First-principles data

ωB97X-D3(BJ) run on gas-phase complex formed between RhCl3 and (CH3)3CNH2 before protolysis releases HCl and leaves Rh((CH3)3CNH)Cl2, in the singlet electronic state finished: Rh-Cl distance (bond that the reaction breaks) = 2.30 Å, Rh-Cl Mayer bond order (bond that the reaction breaks) = 0.86, H-N distance (bond that the reaction breaks) = 1.02 Å, H-N Mayer bond order (bond that the reaction breaks) = 0.91, Rh-N distance (bond that the reaction forms) = 1.95 Å, Rh-N Mayer bond order (bond that the reaction forms) = 0.80
ωB97X-D3(BJ) run on the reactant complex of the gas-phase ligand exchange RhCl(CO)2 + BBr3 → RhBr(CO)2 + BBr2Cl, singlet finished: Rh-Cl distance (bond that the reaction breaks) = 2.29 Å, Rh-Cl Mayer bond order (bond that the reaction breaks) = 0.96, B-Br distance (bond that the reaction breaks) = 2.04 Å, B-Br Mayer bond order (bond that the reaction breaks) = 0.87, Rh-Br distance (bond that the reaction forms) = 2.50 Å, Rh-Br Mayer bond order (bond that the reaction forms) = 0.60